Calculated properties

Calculations on InZnMoF6 in P312, trigonal with HISS yield an orientationally averaged effective hole mass (harmonic average) of 2.375 m0 and a highest spin moment of any atom of 2.033 Bohr magnetons.